DFT results

Compound, Space group, Case, Method, Remark, Result
gas-phase dissociative ionization e⁻ + iPr-fmd → CH3CHNCHNCH(CH3)2⁺ + CH3 + 2 e⁻, -, "parent molecule: the neutral radical of the N,N'-diisopropylformamidinato ligand", PBE0-D3(BJ)//ωB97X-D3(BJ), not checked against measurements, 0 K thermochemical limit for the reaction 9.40 eV
rutile SnO2, P42/mnm, "N on O's site next to a vacancy of O, charge +2, spin 1/2, about C2v symmetry, nucleus: O with 3 Sn at 2.06 to 2.08 Å, 2.99 Å from the atom with the most spin, mean of 4 alike", r²SCAN on HSE06 geometries, -, oxygen-17 quadrupole coupling constant (QCC) 6.05 MHz; atomic spin population (Voronoi partitioning) 0.006 electrons